a-InGaZnO4 at a low density of 5.53 g/cm³, O atom (bonded to 2 Ga and 1 Zn; to 1 In, 2 Ga and 1 Zn without the defect; 2.00 Å from the defect) at interstitial H (charge +1; as a hydroxyl; nearest metals In at 2.6 Å, In at 2.6 Å, In at 2.7 Å, Ga at 2.8 Å and Ga at 2.8 Å) by LAK on r2SCAN geometries (remark: such values missed their lab check; a learned potential made the glass; includes a lasting rearrangement of the glass) → ¹⁷O QCC (C_Q) 3.84 MHz